Computed values

## alpha-Ge, carbon in an interstitial position (Cᵢ), at the measured lattice, charge +1, spin 1/2, about C2v symmetry, nucleus: Ge with 4 Ge at 2.43 to 2.45 Å, 7.04 Å from the atom with the most spin, mean of 4 alike
HSE06 results
remark: the isotropic part lacks core polarization
isotropic ⁷³Ge hyperfine constant: -1.20 MHz
anisotropic ⁷³Ge hyperfine coupling constant b (A∥ = a + 2b): -0.16 MHz